Relaxed structures from a DFT study of interstitial Li at the P core of the Lomer edge dislocation in GaP (F-43m)

They can include metastable forms and reference structures, such as a clean host or a free molecule. Learned potentials proposed many of the starting structures, and made any amorphous part.

The defect in the dipole's cell (Ga280LiP280, charge +1), relaxed in r2SCAN:
561
Lattice="19.1433 -19.3605 -1.9294 19.1434 19.3605 1.9258 0 0 15.4207" pbc="T T T"
Ga 19.174 -17.302 -0.002
P 17.37 -15.867 -0.002
P 21.185 -15.921 -0.002
Ga 19.656 -11.771 -0.002
Ga 23.49 -11.808 -0.003
Ga 15.909 -11.666 -0.001
Ga 12.146 -11.5 -0.001
P 25.49 -10.46 -0.003
P 21.593 -10.389 -0.003
P 10.207 -10.251 -0.001
P 14.078 -10.258 -0.001
P 17.821 -10.335 -0.002
Ga 8.295 -6.411 -0.001
Ga 12.119 -6.411 -0.001
Ga 15.87 -6.308 -0.001
Ga 19.588 -6.222 -0.002
Ga 23.443 -6.212 -0.002
Ga 27.368 -6.144 -0.005
Ga 31.334 -6.144 -0.005
P 10.207 -5.158 -0.001
P 6.46 -5.022 -0.001
P 13.955 -5.022 -0.001
P 17.656 -4.839 -0.002
P 21.466 -4.827 -0.003
P 25.355 -4.771 -0.006
P 33.347 -4.772 -0.006
P 29.351 -4.679 -0.023
Ga 8.997 -1.188 -0.001
Ga 11.418 -1.188 -0.001
Ga 5.326 -0.791 -0.001
Ga 15.088 -0.791 -0.002
Ga 1.474 -0.715 -0.001
Ga 18.941 -0.715 -0.003
Ga 22.819 -0.672 -0.006
Ga 35.883 -0.672 -0.007
Ga 26.739 -0.568 -0.028
Ga 31.963 -0.569 -0.028
P 18.791 -18.647 1.926
Ga 21.397 -14.554 1.926
Ga 17.586 -14.505 1.927
P 23.405 -13.203 1.925
P 19.544 -13.139 1.926
P 15.84 -12.991 1.927
Ga 10.207 -8.959 1.927
Ga 14.067 -8.964 1.927
Ga 17.822 -8.995 1.926
Ga 21.595 -9 1.925
Ga 25.479 -9.033 1.925
P 8.273 -7.702 1.927
P 12.141 -7.702 1.926
P 15.947 -7.624 1.926
P 19.689 -7.59 1.926
P 23.529 -7.614 1.925
P 27.416 -7.571 1.925
Ga 10.207 -3.879 1.927
Ga 6.578 -3.714 1.927
Ga 13.837 -3.715 1.926
Ga 17.462 -3.483 1.926
Ga 21.278 -3.456 1.925
Ga 25.195 -3.39 1.925
Ga 33.506 -3.39 1.925
Ga 29.35 -3.324 1.925
P 8.451 -2.426 1.926
P 11.963 -2.426 1.927
P 4.918 -2.128 1.927
P 15.496 -2.127 1.926
P 19.283 -2.064 1.926
P 23.14 -2.03 1.925
P 35.561 -2.03 1.924
P 27.155 -1.916 1.925
P 31.546 -1.916 1.925
Li 29.351 -0.349 1.927
Ga 7.859 1.831 1.927
Ga 12.555 1.83 1.926
Ga 3.887 2.011 1.927
Ga 16.527 2.011 1.926
Ga 20.384 2.058 1.925
Ga 24.165 2.126 1.925
Ga 34.536 2.125 1.924
Ga 27.691 2.608 1.925
Ga 31.01 2.608 1.925
P 10.207 2.983 1.927
P 5.989 3.329 1.927
P 14.425 3.329 1.926
P 18.373 3.439 1.926
P 22.187 3.494 1.926
P 25.744 3.782 1.925
P 32.957 3.781 1.925
P 29.351 4.136 1.925
Ga 8.267 7.41 1.927
Ga 12.147 7.41 1.926
Ga 16.067 7.552 1.926
Ga 19.902 7.589 1.926
Ga 23.648 7.695 1.925
Ga 27.411 7.861 1.925
P 10.207 8.878 1.926
P 14.067 8.9 1.926
P 17.965 8.971 1.926
P 21.736 9.026 1.925
P 25.479 9.102 1.925
Ga 16.115 13.148 1.927
Ga 19.969 13.139 1.926
Ga 23.688 13.052 1.925
P 18.091 14.533 1.925
P 21.901 14.521 1.926
Ga 19.174 -17.302 3.855
P 17.37 -15.867 3.854
P 21.185 -15.921 3.853
Ga 19.656 -11.771 3.853
Ga 23.491 -11.808 3.853
Ga 15.909 -11.665 3.855
Ga 12.146 -11.5 3.856
P 25.49 -10.46 3.853
P 21.593 -10.389 3.853
P 10.207 -10.251 3.855
P 14.078 -10.258 3.854
P 17.822 -10.335 3.854
Ga 8.295 -6.411 3.855
Ga 12.119 -6.411 3.854
Ga 15.87 -6.309 3.854
Ga 19.588 -6.222 3.853
Ga 23.443 -6.212 3.852
Ga 27.368 -6.145 3.855
Ga 31.333 -6.145 3.855
P 10.207 -5.158 3.854
P 6.46 -5.022 3.854
P 13.955 -5.022 3.854
P 17.656 -4.839 3.853
P 21.466 -4.827 3.853
P 25.355 -4.771 3.856
P 33.347 -4.772 3.856
P 29.351 -4.679 3.873
Ga 8.997 -1.188 3.854
Ga 11.418 -1.188 3.854
Ga 5.326 -0.791 3.855
Ga 15.088 -0.791 3.854
Ga 1.474 -0.715 3.856
Ga 18.941 -0.715 3.854
Ga 22.818 -0.673 3.857
Ga 35.883 -0.672 3.855
Ga 26.738 -0.568 3.878
Ga 31.963 -0.569 3.877
P 7.425 0.515 3.854
P 12.989 0.516 3.854
P 3.52 0.666 3.855
P 16.894 0.666 3.853
P 20.767 0.713 3.854
P 24.643 0.791 3.855
P 34.058 0.791 3.853
P 28.223 1.309 3.855
P 30.478 1.308 3.854
Ga 10.207 4.448 3.854
Ga 6.15 4.712 3.854
Ga 14.264 4.711 3.854
Ga 18.161 4.806 3.854
Ga 21.972 4.855 3.855
Ga 25.655 5.104 3.856
Ga 33.046 5.103 3.855
Ga 29.351 5.382 3.856
P 8.247 5.967 3.854
P 12.167 5.967 3.854
P 16.152 6.157 3.854
P 20.014 6.221 3.854
P 23.717 6.37 3.854
P 27.415 6.577 3.854
P 31.286 6.577 3.853
Ga 10.207 10.317 3.854
Ga 14.079 10.327 3.854
Ga 17.963 10.36 3.854
Ga 21.736 10.366 3.853
Ga 25.49 10.396 3.853
P 16.029 11.746 3.854
P 23.611 11.737 3.853
P 12.143 11.789 3.854
P 19.868 11.77 3.853
Ga 18.279 15.905 3.854
Ga 22.095 15.877 3.853
P 20.274 17.296 3.853
P 18.791 -18.648 5.782
Ga 21.397 -14.554 5.781
Ga 17.586 -14.505 5.782
P 23.406 -13.203 5.781
P 19.544 -13.139 5.781
P 15.839 -12.993 5.782
Ga 10.207 -8.959 5.782
Ga 14.067 -8.964 5.782
Ga 17.822 -8.995 5.781
Ga 21.595 -8.999 5.78
Ga 25.48 -9.031 5.781
P 8.273 -7.702 5.782
P 12.141 -7.702 5.782
P 15.947 -7.624 5.782
P 19.689 -7.59 5.781
P 23.53 -7.613 5.78
P 27.415 -7.57 5.784
Ga 10.207 -3.878 5.782
Ga 6.578 -3.714 5.782
Ga 13.836 -3.714 5.782
Ga 17.461 -3.483 5.781
Ga 21.278 -3.454 5.781
Ga 25.212 -3.374 5.784
Ga 33.49 -3.374 5.784
Ga 29.351 -3.222 5.786
P 8.451 -2.426 5.782
P 11.963 -2.426 5.782
P 4.919 -2.127 5.783
P 15.495 -2.127 5.781
P 19.282 -2.064 5.781
P 23.139 -2.033 5.782
P 35.562 -2.033 5.781
P 27.146 -1.928 5.785
P 31.556 -1.928 5.784
Ga 7.859 1.831 5.782
Ga 12.555 1.831 5.782
Ga 3.887 2.011 5.783
Ga 16.527 2.012 5.781
Ga 20.384 2.059 5.782
Ga 24.165 2.123 5.79
Ga 34.536 2.123 5.788
Ga 27.693 2.589 5.81
Ga 31.008 2.589 5.81
P 10.207 2.983 5.782
P 5.989 3.329 5.782
P 14.425 3.329 5.782
P 18.373 3.44 5.781
P 22.188 3.493 5.782
P 25.749 3.775 5.781
P 32.952 3.775 5.78
P 29.351 4.121 5.777
Ga 8.267 7.41 5.782
Ga 12.147 7.41 5.782
Ga 16.067 7.552 5.782
Ga 19.902 7.589 5.781
Ga 23.648 7.695 5.782
Ga 27.411 7.861 5.783
P 10.207 8.878 5.782
P 14.067 8.9 5.782
P 17.965 8.971 5.782
P 21.736 9.026 5.781
P 25.479 9.103 5.781
Ga 16.115 13.148 5.781
Ga 19.969 13.139 5.781
Ga 23.688 13.052 5.781
P 18.091 14.533 5.782
P 21.901 14.521 5.781
Ga 19.174 -17.301 7.709
P 17.369 -15.867 7.708
P 21.185 -15.921 7.708
Ga 19.656 -11.771 7.708
Ga 23.491 -11.808 7.708
Ga 15.909 -11.666 7.709
Ga 12.145 -11.503 7.709
P 25.491 -10.459 7.709
P 21.593 -10.388 7.708
P 10.207 -10.253 7.709
P 14.077 -10.26 7.709
P 17.821 -10.335 7.709
Ga 8.296 -6.411 7.71
Ga 12.119 -6.411 7.709
Ga 15.87 -6.308 7.709
Ga 19.589 -6.221 7.708
Ga 23.445 -6.211 7.708
Ga 27.375 -6.129 7.708
Ga 31.327 -6.129 7.708
P 10.207 -5.158 7.709
P 6.46 -5.022 7.71
P 13.955 -5.022 7.709
P 17.656 -4.839 7.708
P 21.466 -4.827 7.708
P 25.352 -4.772 7.709
P 33.349 -4.772 7.708
P 29.351 -4.656 7.709
Ga 8.997 -1.188 7.709
Ga 11.418 -1.188 7.709
Ga 5.327 -0.791 7.71
Ga 15.087 -0.79 7.709
Ga 1.474 -0.715 7.711
Ga 18.94 -0.715 7.709
Ga 22.822 -0.67 7.71
Ga 35.88 -0.67 7.709
Ga 26.769 -0.574 7.713
Ga 31.932 -0.574 7.713
P 7.426 0.516 7.71
P 12.988 0.516 7.709
P 3.521 0.666 7.71
P 16.893 0.666 7.708
P 20.767 0.713 7.709
P 24.651 0.785 7.711
P 34.051 0.785 7.709
P 28.23 1.289 7.712
P 30.471 1.289 7.712
Ga 10.207 4.448 7.71
Ga 6.151 4.712 7.71
Ga 14.264 4.712 7.709
Ga 18.161 4.807 7.709
Ga 21.972 4.855 7.71
Ga 25.655 5.099 7.711
Ga 33.046 5.099 7.711
Ga 29.351 5.371 7.71
P 8.247 5.967 7.71
P 12.167 5.967 7.71
P 16.152 6.157 7.709
P 20.013 6.221 7.709
P 23.718 6.368 7.708
P 27.417 6.572 7.707
P 31.284 6.572 7.707
Ga 10.207 10.32 7.71
Ga 14.078 10.329 7.71
Ga 17.963 10.361 7.709
Ga 21.735 10.366 7.708
Ga 25.49 10.396 7.709
P 16.028 11.747 7.709
P 23.611 11.737 7.708
P 12.143 11.791 7.713
P 19.868 11.771 7.709
Ga 18.28 15.907 7.71
Ga 22.096 15.878 7.709
P 20.276 17.296 7.709
P 18.791 -18.648 9.636
Ga 21.397 -14.554 9.635
Ga 17.586 -14.505 9.635
P 23.405 -13.203 9.635
P 19.545 -13.139 9.636
P 15.839 -12.992 9.636
Ga 10.207 -8.959 9.636
Ga 14.067 -8.964 9.636
Ga 17.823 -8.995 9.636
Ga 21.596 -8.999 9.635
Ga 25.482 -9.028 9.635
P 8.273 -7.702 9.637
P 12.141 -7.702 9.636
P 15.947 -7.624 9.636
P 19.689 -7.59 9.636
P 23.529 -7.614 9.635
P 27.417 -7.564 9.635
Ga 10.207 -3.879 9.637
Ga 6.578 -3.714 9.637
Ga 13.836 -3.715 9.637
Ga 17.461 -3.483 9.636
Ga 21.279 -3.453 9.636
Ga 25.216 -3.373 9.635
Ga 33.486 -3.374 9.635
Ga 29.351 -3.222 9.635
P 8.451 -2.426 9.637
P 11.963 -2.427 9.637
P 4.919 -2.127 9.638
P 15.495 -2.127 9.636
P 19.282 -2.065 9.636
P 23.14 -2.033 9.636
P 35.561 -2.033 9.635
P 27.148 -1.929 9.636
P 31.554 -1.929 9.635
Ga 7.859 1.831 9.637
Ga 12.555 1.831 9.637
Ga 3.887 2.012 9.638
Ga 16.527 2.012 9.636
Ga 20.384 2.059 9.636
Ga 24.168 2.122 9.636
Ga 34.534 2.123 9.634
Ga 27.697 2.579 9.635
Ga 31.004 2.579 9.635
P 10.207 2.983 9.637
P 5.989 3.329 9.637
P 14.425 3.329 9.637
P 18.372 3.44 9.636
P 22.189 3.493 9.636
P 25.754 3.772 9.636
P 32.947 3.771 9.635
P 29.351 4.119 9.636
Ga 8.267 7.412 9.637
Ga 12.147 7.411 9.637
Ga 16.067 7.552 9.637
Ga 19.902 7.59 9.636
Ga 23.649 7.694 9.636
Ga 27.413 7.857 9.635
P 10.207 8.879 9.638
P 14.067 8.901 9.638
P 17.965 8.972 9.636
P 21.737 9.025 9.636
P 25.481 9.101 9.636
Ga 16.114 13.15 9.637
Ga 19.969 13.139 9.636
Ga 23.688 13.053 9.636
P 18.091 14.533 9.637
P 21.901 14.521 9.636
Ga 19.174 -17.302 11.562
P 17.37 -15.867 11.563
P 21.185 -15.921 11.563
Ga 19.656 -11.771 11.563
Ga 23.491 -11.808 11.563
Ga 15.91 -11.665 11.563
Ga 12.146 -11.5 11.562
P 25.491 -10.46 11.562
P 21.593 -10.388 11.563
P 10.207 -10.251 11.564
P 14.078 -10.258 11.564
P 17.822 -10.335 11.564
Ga 8.296 -6.411 11.565
Ga 12.119 -6.411 11.564
Ga 15.87 -6.309 11.564
Ga 19.589 -6.221 11.563
Ga 23.444 -6.211 11.563
Ga 27.375 -6.129 11.562
Ga 31.326 -6.129 11.562
P 10.207 -5.158 11.565
P 6.46 -5.022 11.565
P 13.954 -5.022 11.564
P 17.656 -4.84 11.563
P 21.466 -4.827 11.563
P 25.352 -4.772 11.562
P 33.349 -4.772 11.562
P 29.351 -4.656 11.562
Ga 8.997 -1.188 11.564
Ga 11.418 -1.188 11.565
Ga 5.327 -0.791 11.565
Ga 15.087 -0.79 11.564
Ga 1.474 -0.715 11.565
Ga 18.94 -0.715 11.563
Ga 22.822 -0.67 11.561
Ga 35.88 -0.67 11.56
Ga 26.769 -0.574 11.558
Ga 31.932 -0.574 11.557
P 7.426 0.516 11.565
P 12.988 0.516 11.564
P 3.521 0.666 11.565
P 16.893 0.666 11.563
P 20.767 0.713 11.563
P 24.651 0.785 11.561
P 34.051 0.785 11.56
P 28.23 1.289 11.558
P 30.471 1.289 11.558
Ga 10.207 4.448 11.565
Ga 6.151 4.712 11.565
Ga 14.264 4.712 11.564
Ga 18.161 4.807 11.564
Ga 21.971 4.856 11.562
Ga 25.655 5.099 11.56
Ga 33.046 5.099 11.56
Ga 29.35 5.371 11.561
P 8.247 5.968 11.565
P 12.167 5.967 11.565
P 16.152 6.157 11.564
P 20.013 6.222 11.564
P 23.718 6.368 11.563
P 27.417 6.573 11.564
P 31.284 6.572 11.563
Ga 10.207 10.324 11.565
Ga 14.076 10.333 11.564
Ga 17.962 10.361 11.564
Ga 21.735 10.366 11.563
Ga 25.49 10.396 11.562
P 16.029 11.747 11.564
P 23.611 11.737 11.563
P 12.141 11.796 11.565
P 19.868 11.771 11.564
Ga 18.279 15.908 11.564
Ga 22.096 15.878 11.564
P 20.276 17.296 11.564
P 18.791 -18.647 13.491
Ga 21.397 -14.554 13.491
Ga 17.586 -14.505 13.49
P 23.405 -13.203 13.49
P 19.544 -13.139 13.491
P 15.84 -12.991 13.491
Ga 10.207 -8.959 13.492
Ga 14.068 -8.964 13.491
Ga 17.822 -8.995 13.491
Ga 21.595 -8.999 13.491
Ga 25.48 -9.031 13.489
P 8.273 -7.702 13.492
P 12.141 -7.702 13.492
P 15.947 -7.624 13.492
P 19.689 -7.59 13.491
P 23.53 -7.613 13.49
P 27.415 -7.57 13.486
Ga 10.207 -3.879 13.492
Ga 6.578 -3.714 13.492
Ga 13.836 -3.715 13.492
Ga 17.461 -3.483 13.491
Ga 21.278 -3.454 13.49
Ga 25.212 -3.374 13.486
Ga 33.49 -3.374 13.486
Ga 29.352 -3.222 13.485
P 8.451 -2.426 13.492
P 11.963 -2.427 13.492
P 4.919 -2.127 13.493
P 15.495 -2.127 13.491
P 19.282 -2.065 13.491
P 23.139 -2.033 13.489
P 35.562 -2.033 13.488
P 27.146 -1.928 13.486
P 31.556 -1.928 13.486
Ga 7.859 1.831 13.492
Ga 12.555 1.831 13.492
Ga 3.887 2.011 13.493
Ga 16.527 2.012 13.491
Ga 20.384 2.059 13.49
Ga 24.165 2.123 13.482
Ga 34.536 2.123 13.481
Ga 27.693 2.589 13.461
Ga 31.008 2.589 13.46
P 10.207 2.983 13.492
P 5.989 3.329 13.492
P 14.425 3.329 13.492
P 18.373 3.44 13.491
P 22.188 3.493 13.491
P 25.749 3.775 13.49
P 32.952 3.774 13.49
P 29.351 4.121 13.494
Ga 8.268 7.412 13.492
Ga 12.147 7.411 13.492
Ga 16.067 7.552 13.491
Ga 19.902 7.59 13.491
Ga 23.648 7.696 13.489
Ga 27.411 7.861 13.488
P 10.207 8.879 13.491
P 14.067 8.901 13.491
P 17.965 8.972 13.492
P 21.736 9.026 13.491
P 25.479 9.103 13.49
Ga 16.114 13.15 13.492
Ga 19.969 13.139 13.491
Ga 23.688 13.052 13.491
P 18.092 14.533 13.491
P 21.902 14.521 13.491
P 7.425 0.515 15.42
P 12.989 0.515 15.419
P 3.52 0.665 15.421
P 16.894 0.666 15.419
P 20.767 0.713 15.418
P 24.643 0.791 15.417
P 34.058 0.791 15.416
P 28.223 1.309 15.416
P 30.478 1.309 15.416
Ga 10.207 4.448 15.42
Ga 6.15 4.712 15.42
Ga 14.264 4.712 15.419
Ga 18.161 4.806 15.419
Ga 21.972 4.855 15.418
Ga 25.655 5.104 15.415
Ga 33.046 5.103 15.415
Ga 29.351 5.381 15.415
P 8.247 5.967 15.419
P 12.167 5.967 15.419
P 16.152 6.157 15.419
P 20.013 6.221 15.419
P 23.717 6.37 15.418
P 27.416 6.577 15.417
P 31.286 6.577 15.417
Ga 10.207 10.32 15.419
Ga 14.078 10.329 15.418
Ga 17.963 10.361 15.42
Ga 21.735 10.366 15.418
Ga 25.49 10.397 15.418
P 16.028 11.747 15.419
P 23.611 11.737 15.418
P 12.143 11.791 15.416
P 19.868 11.771 15.419
Ga 18.28 15.907 15.418
Ga 22.096 15.877 15.419
P 20.276 17.296 15.418
